When a single Sb adatom at an A step (with a square microfacet) of Ni(111) is calculated with transition-state theory on r2SCAN+rVV10 with RPBE's prefactor (remark: this method missed its lab check on barriers; the prefactor is assumed, and may be tenfold off), the rate constant k(25 °C) per path for descent of the step by the exchange mechanism is 860000 s⁻¹, the rate constant k(100 °C) per path for descent of the step by the exchange mechanism is 1.6e+07 s⁻¹, the rate constant k(250 °C) per path for descent of the step by the exchange mechanism is 4.3e+08 s⁻¹ and the rate constant k(400 °C) per path for descent of the step by the exchange mechanism is 2.7e+09 s⁻¹.
We ran transition-state theory on r2SCAN+rVV10 with PBEsol's prefactor on a single Sn adatom at an A step (with a square microfacet) of Rh(111) (remark: this method missed its lab check on barriers; the slab's magnetism may be an artefact; the prefactor is assumed, and may be tenfold off) and found that its rate constant k(25 °C) per path for descent of the step by the exchange mechanism is 1.4 s⁻¹, its rate constant k(100 °C) per path for descent of the step by the exchange mechanism is 370 s⁻¹, its rate constant k(250 °C) per path for descent of the step by the exchange mechanism is 210000 s⁻¹ and its rate constant k(400 °C) per path for descent of the step by the exchange mechanism is 7.2e+06 s⁻¹.
We ran transition-state theory on r2SCAN+rVV10 on a single Co adatom at a B step (with a triangular microfacet) of Au(111) (remark: this method missed its lab check on barriers; the prefactor is assumed, and may be tenfold off; only a scale, as the barrier is under 3 kT) and found that its rate constant k(25 °C) per path for descent of the step by the exchange mechanism is 8.7e+10 s⁻¹, its rate constant k(100 °C) per path for descent of the step by the exchange mechanism is 1.6e+11 s⁻¹, its rate constant k(250 °C) per path for descent of the step by the exchange mechanism is 3.1e+11 s⁻¹ and its rate constant k(400 °C) per path for descent of the step by the exchange mechanism is 4.5e+11 s⁻¹.